[transition-state theory on ωB97M-V//r²SCAN+rVV10] amorphous SiO₂ surface with an OH density of 4.1 nm⁻², reaction C11H19O2* + H* → Hthd at a full inhibitor layer of 2,2,6,6-tetramethyl-3,5-heptanedione (enol) (bound by Hthd + OH* → C11H19O2* + H2O; 1.4 per nm²), 1.45 nm² cell (remark: r2SCAN+rVV10 missed its lab check on layers' densities and losses; one patch of a glass that a learned potential made; the loss may only thin the layer; the reference surface relaxed to a lower form; the slab has a lower form): log10(net TOF / s⁻¹) at 150 °C, without competing reactions = -22.5, log10(net TOF / s⁻¹) at 250 °C, without competing reactions = -14.6, log10(net TOF / s⁻¹) at 350 °C, without competing reactions = -9.4, log10(net TOF / s⁻¹) at 450 °C, without competing reactions = -5.6
[r²SCAN on HSE06 geometries] 3C-SiC (F-43m), O on C's site next to a vacancy of C, 3C polytype, charge +1, spin 1/2, about Cs symmetry, nucleus: Si with 4 C at 1.88 to 1.91 Å, 3.06 Å from the atom with the most spin, mean of 2 alike (remark: the isotropic part lacks core polarization): ²⁹Si isotropic hyperfine coupling constant = -8.29 MHz, anisotropic ²⁹Si hyperfine constant b (A∥ = a + 2b) = -1.25 MHz
[ωB97X-D3(BJ)] gaseous SiH2ClBr⁻, doublet, anion of: bromochlorosilane: central atom–ligand distance d(Si–H) = 1.489 angstrom, r(Si-Cl) = 2.265 angstrom, r(Si-Br) = 2.507 angstrom, Br–Si–Cl interatomic angle = 163 deg, Br–Si–H interatomic angle = 94 deg, Cl–Si–H interatomic angle = 96 deg
[PBEsol] β-Si₃N₄(0001) with surface densities of 6.0 nm⁻² for NH₂ and 6.0 nm⁻² for NH, band of the Si-N stretch of NH2 bonded to Si (mixed with the motion of the slab's own bonds; 4 modes per cell) at the reacting site before the step N-H* + MoF6 → N-MoF5* + HF, 1.5 nm² cell (remark: not checked against measurements; rough, from few k-points): IR band intensity per simulation cell (sum over both field directions parallel to the surface) = 480 km/mol
[rev-vdW-DF2] the reaction Co(CO)3(NO)* → Co(CO)3* + NO* on Si-terminated CoSi2(111) (remark: this method missed its lab check; the path may rise further; only an estimate, as no saddle converged): activation barrier relative to the adsorbed reactant = 0.45 eV, transition-state level on the energy profile, with the gas-phase reactant as zero = 0.06 eV
[PBEsol] Σ75 (7-51)[11-2] symmetric tilt grain boundary in diamond-cubic Si (remark: not checked against measurements): work of separation (W_sep) = 2.80 J m-2
[rev-vdW-DF2] solid Zr2(C8H13O3)2(OiPr)6 (C8H13O3 has SMILES CC([O-])=CC(=O)OC(C)(C)C), molecular crystal, space group P-1, 2 formula units per primitive cell: density ρ = 1.302 g/cm3, lowest optical phonon frequency at Γ = 10 cm^-1
[HSE06] HfO₂ (Pca2₁), hafnium–oxygen divacancy, charge -3, spin 1/2, on the O site with 3 Hf at a mean 2.10 Å, about C1 symmetry, nucleus: Hf with 7 O at 2.04 to 2.27 Å, 3.52 Å from the atom with the most spin (remark: hardly checked against measurements for such a metal; the electron may be partly the host's own; the orbital term is left out, and may be large; the isotropic part lacks core polarization): smallest-magnitude principal value of the ¹⁷⁷Hf hyperfine tensor = 26.9 MHz, ¹⁷⁷Hf HFC principal value A_ii (second largest in magnitude) = 28.1 MHz, largest-magnitude principal value of the ¹⁷⁷Hf hyperfine tensor = 29.6 MHz
[HSE06 on r²SCAN geometries] amorphous In-Ga-O with In:Ga = 3:1, In atom (bonded to 5 O; 3.16 Å from the defect) at an O vacancy holding two H (charge +2; as one H on metal and a hydroxyl; the missing O was bonded to 3 In; nearest metals In at 1.8 Å, In at 2.2 Å, In at 2.3 Å, In at 3.7 Å and In at 3.7 Å) (remark: such values missed their lab check, which had only other elements; a learned potential made the glass): quadrupole coupling constant C_Q of ¹¹⁵In = -442 MHz
[harmonic transition-state theory on rev-vdW-DF2] the reaction CHCHC* → CHC* + CH* on Si-terminated PtSi(011) (axes b < a < c) (remark: this method missed its lab check on barriers): log10 of the rate constant of the forward reaction in s⁻¹ at 200 °C = -7.2, log10 of the rate constant of the forward reaction in s⁻¹ at 300 °C = -3.4, log10 of the rate constant of the forward reaction in s⁻¹ at 400 °C = -0.8
[r²SCAN] amorphous multicomponent oxide with In, Ga and Zn cations in a mole ratio of 5:1:3, Ga atom (neighbours O at 1.89, 1.89, 1.99 and 2.02 Å; H at 1.71 Å; nearest metal In at 3.01 Å; 1.71 Å from the defect) at an O vacancy holding one H (charge +1; as H on metal; the missing O was bonded to 1 Ga and 2 Zn; nearest metals Ga at 1.8 Å, Zn at 2.0 Å, Zn at 2.3 Å, Zn at 2.9 Å and Zn at 3.2 Å) (remark: not checked against measurements; a learned potential made the glass; without the cell's charged background, about 0.2 eV higher per unit of positive charge; with the core hole its sign may differ): initial-state Ga 1s core-level binding energy shift relative to the Ga average in the defect-free film = 0.83 eV, initial-state gallium 1s core-electron binding energy minus that of the same atom without the defect = 0.59 eV
[PBE0-D3(BJ)] gaseous Li(dmap), dmap: 1-dimethylamino-2-propoxo: dipole moment μ = 5.51 D, ε_HOMO = -5.41 eV, calculated H-L gap = 4.78 eV, vibrational zero-point energy = 452.7 kJ mol⁻¹, S°(298 K) = 387 J/(mol K), harmonic vibrational frequency of the most intense IR band = 2826 cm^-1
[rev-vdW-DF2//r²SCAN+rVV10] bare W(110), MoOF4 adsorbed on a full inhibitor layer of (dimethylamino)trimethylsilane (bound by SiMe3(NMe2) → SiC5H14N* + ½ H2; 2.0 per nm²), 1.48 nm² cell (remark: not checked against measurements): adsorption energy of the intact molecule, negative when bound = -1.43 eV
[rev-vdW-DF2] overall reaction Mo(CO)₆ (g) + 3O₂ (g) → Mo (s) + 6CO₂ (g) (remark: this method missed its lab check, putting depositions too far uphill): ΔE_elec of reaction = -14.09 eV, ΔG at 200 °C with each gas at 1 bar = -14.76 eV, ΔG at 300 °C with each gas at 1 bar = -14.92 eV, ΔG at 400 °C with each gas at 1 bar = -15.09 eV
[HSE06] rhombohedral FOY (R-3m), zirconium dopant on an yttrium site (remark: less sure for a partly filled d or f shell; a charge may not be stable; the carriers may be the host's own; the host's gap may be too narrow; this method missed its lab check): (-/2-) charge transition level above the VBM = 6.38 eV, (-/2-) charge transition level below the CBM = 0.25 eV, (2-/3-) charge transition level above the VBM = 6.49 eV, (2-/3-) charge transition level below the CBM = 0.14 eV
[r²SCAN] amorphous In-Zn-O with In:Zn = 1:3, O atom (bonded to 1 In and 3 Zn; 2.84 Å from the defect) at an O vacancy holding two H (charge 0; as two H on metals; the missing O was bonded to 1 In and 3 Zn; nearest metals Zn at 1.9 Å, Zn at 2.1 Å, Zn at 2.2 Å, In at 2.3 Å and Zn at 3.0 Å) (remark: such values missed their lab check; a learned potential made the glass): oxygen-17 quadrupolar coupling C_Q = -2.34 MHz, asymmetry parameter η of the electric field gradient tensor = 0.33